Calculated properties

1. La2CoN3 in Immm: r2SCAN magnetic moment per atom 0.4 μB per atom